Within HISS, orthorhombic GaAg3Sr4 in Pmm2, #25 (on the lattice of Sr4Zn3Ga) is found to have a density of states N(E) averaged over approximately EF ± 0.2 eV of 0.582 states/eV per atom.
Within rMS-RPBEl, cubic Ba4AsSe3 in Pm-3m, #221 is found to have a density of states N(E) averaged over approximately EF ± 0.2 eV of 0.599 states/eV per atom.
Within LDA, tetragonal MgRb2Br2Cl2 in I4/mmm, #139 is found to have a me* of 0.34 m_e.
tetragonal Ni3Pt4Os in I4/mmm, #139 was studied in r2SCAN+rVV10, where its E_form equals 0.0 eV/atom.